transition-state theory on ωB97M-V//r²SCAN+rVV10 with a CCSD(T) cluster correction run on amorphous SiO2 with 4.1 OH per nm², reaction O-H* + O-NbCl4* → (O)2NbCl3* + HCl (later ligand exchange; following O-H* + NbCl5 → O-NbCl4* + HCl; the grafted Nb is bonded to one O and one OH of the surface), 1.45 nm² cell (remark: r2SCAN+rVV10 missed its lab check on barriers; a higher saddle may lie on the way; one patch of a glass that a learned potential made; the products lie above the transition state) finished: log10(k/s⁻¹) at 100 °C = 5.0, log10(k/s⁻¹) at 200 °C = 6.5, log10(k/s⁻¹) at 300 °C = 7.5, log10(k/s⁻¹) at 400 °C = 8.2